Calculated properties

With r²SCAN-L, we obtain for B2PAs (space group Pmc21) (+2.4% biaxial strain in the (001) plane) an energy relative to the unstrained cell of 17.65 meV/atom and a mean in-plane stress, positive in tension of 9.047 GPa.
Calculations on CoLa2NiO6 (space group R-3, rhombohedral) ([11-20]–[1-100] shear strain: +1.2%) with MACE-MPA-0 (machine-learned potential) yield an energy relative to the unstrained cell of 0.284 meV/atom and a shear stress of 0.639 GPa.
Calculations on L10 FeNi ([001]–[100] shear strain: +2.4%) with MACE-MPA-0 (machine-learned potential) yield an energy relative to the unstrained cell of 2.354 meV/atom and a shear stress of 2.760 GPa.
Calculations on CoGe2Ir (space group Pmn2_1, orthorhombic) (uniaxial [010] strain of +2%, laterally clamped) with PET-MAD-S 1.6 (machine-learned potential) yield an energy relative to the unstrained cell of 5.830 meV/atom and a uniaxial stress, positive in tension of 6.213 GPa.
Calculations on ordered Ga0.75Al0.25P0.25As0.75 (space group Pmm2, orthorhombic) ((001) plane strained biaxially by +3%, remaining dimensions unchanged) with optB86b-vdW yield an energy relative to the unstrained cell of 18.82 meV/atom and a mean in-plane stress, positive in tension of 4.172 GPa.
With PET-MAD-S 1.6 (machine-learned potential), we obtain for wurtzite BeTe (space group P6_3mc, hexagonal) (+2.4% (0001) biaxial strain) an energy relative to the unstrained cell of 10.29 meV/atom and a mean in-plane stress, positive in tension of 2.899 GPa.
Calculations on 3R-MoSe2 (space group R3m, rhombohedral) (+1.2% (0001) biaxial strain) with GFN1-xTB (tight binding) (remark: doubtful: it relaxed to a cell whose proportions differ from the given one's by over 8%) yield an energy relative to the unstrained cell of 2.824 meV/atom and a mean in-plane stress, positive in tension of 1.815 GPa.
With PBEsol, we obtain for α-C3Mg2 ([001]–[010] shear strain: +6.75%) an energy relative to the unstrained cell of 4.121 meV/atom and a shear stress of 1.574 GPa.